Computed values

formula & space group & system & theory & remark & E$_{surf}$ [J/m2] \\
\hline
monoclinic TaMo$_{7}$N$_{12}$ (1 1 2) & Cm, #8 & - & r²SCAN & - & 1.97 \\
Pb4PtIr3O14 & R-3m & (10-11) surface & GGA-PBEsol & - & 1.05 \\
monoclinic Tl$_{2}$CuVSe$_{4}$ (1 0 $\bar{1}$) & C2, #5 & - & r2SCAN+rVV10 & - & 0.27 \\
Ti3N & P6322 & (20-21) surface & r²SCAN & - & 2.51 \\
rhombohedral Li$_{2}$Ni$_{2}$Ga$_{3}$ (0001) & R$\bar{3}$m, #166 & spin-paired calculation & r²SCAN & - & 0.29 \\
V3Ni2Si & Fd-3m & (311) surface & r²SCAN & - & 2.49 \\
tetragonal BaMgPt (0 0 1) & P4/nmm, #129 & - & r²SCAN & - & 0.21 \\
CeZr6Sn16TcO48 & P-31m & (10-11) surface & r²SCAN & - & 1.18 \\
Mg22SnTe24 & P1 & (101) surface & r2SCAN+rVV10 & may be polar & 0.57 \\
tetragonal MoPt$_{8}$ (1 1 0) & I4/mmm, #139 & - & r²SCAN & - & 1.82 \\
monoclinic Ca$_{2}$Eu(BO$_{3}$)$_{2}$ (2 0 $\bar{1}$) & C2/c, #15 & - & r²SCAN & - & 0.66 \\
Mg23Sb2Se15S8 & P1 & (100) surface & r²SCAN & may be polar & 0.68 \\
GeSiB5 & P21/c & (101) surface & r²SCAN & may be polar & 2.51 \\
Cu2GeTe3 & Cc & (110) surface & r2SCAN+rVV10 & - & 0.53 \\
monoclinic CsSc$_{3}$S$_{5}$ (2 0 $\bar{1}$) & C2/m, #12 & - & r2SCAN+rVV10 & may be polar & 0.61 \\
rhombohedral FeZr$_{6}$Br$_{12}$ (10$\bar{1}$1) & R$\bar{3}$, #148 & - & r2SCAN+rVV10 & - & 0.18 \\
Cu2Sc2O5 & Pna21 & (110) surface & r²SCAN & - & 1.17 \\
triclinic Bi$_{8}$In$_{3}$IrTa$_{3}$SbO$_{28}$ (0 1 0) & P1, #1 & - & r²SCAN & may be polar & 0.97 \\
trigonal Mn$_{2}$FeN$_{3}$ (01$\bar{1}$1) & P$\bar{3}$m1, #164 & - & r²SCAN & - & 1.31 \\
RbCuSc2Zr2F16 & P-1 & (2-10) surface & r²SCAN & - & 0.36 \\
tetragonal SrAg$_{2}$V$_{4}$O$_{12}$ (1 1 1) & P4/nbm, #125 & - & r²SCAN & - & 0.51 \\
Mn2Co3Ge & P-3m1 & (11-20) surface & r²SCAN & - & 2.19 \\
hexagonal NdBN$_{3}$H$_{3}$ (10$\bar{1}$2) & P6$_{3}$/m, #176 & - & r²SCAN & - & 0.79 \\
monoclinic NaSrScMoO$_{6}$ (1 0 0) & Pc, #7 & - & r²SCAN & - & 1.20 \\
tetragonal Ti$_{6}$C$_{2}$O (1 0 1) & P4$_{2}$/mnm, #136 & - & r²SCAN & - & 2.64 \\
trigonal W$_{7}$Te$_{12}$S$_{14}$ (0001) & P3, #143 & - & r²SCAN & - & 0.03 \\
Sc2Fe3Co & P63/mmc & (0001) surface & r²SCAN & - & 2.19 \\
tetragonal CdAl$_{2}$SiSb$_{4}$ (1 1 6) & I$\bar{4}$2m, #121 & - & r2SCAN+rVV10 & - & 0.76 \\
hexagonal BaCuGe (10$\bar{1}$3) & P6$_{3}$/mmc, #194 & - & GGA-PBEsol & - & 0.69 \\
monoclinic HfTaSe$_{4}$ (0 0 1) & P2/m, #10 & - & r2SCAN+D4 & - & 0.14 \\
Pt2Ga3Ge & Pn-3m & (110) surface & r²SCAN & - & 1.09 \\
monoclinic Zr$_{2}$TaC$_{2}$ (1 3 1) & C2/c, #15 & - & r²SCAN & - & 2.03 \\